At the LDA+U level, triclinic CuFFeH₂O₃ (P1) shows a spin-spiral wave vector magnitude q from the generalized Bloch theorem of 332 ° per nm.

At the LDA+U level, MnFeIn2O6 (R3m) shows a spin-spiral wave vector magnitude q from the generalized Bloch theorem of 369 ° per nm.

At the LDA+U level, trigonal FeMoNaO₅ (P3m1) shows a spin-spiral wave vector magnitude q from the generalized Bloch theorem of 362 ° per nm.

According to LDA+U, monoclinic tungsten pentoxide (W₂O₅) (Cm) has a spin-spiral wave vector magnitude q from the generalized Bloch theorem of 168 ° per nm.

At the LDA+U level, hexagonal AsF₅MnSr₃ (P6₃mc) shows a spin-spiral wave vector magnitude q from the generalized Bloch theorem of 572 ° per nm.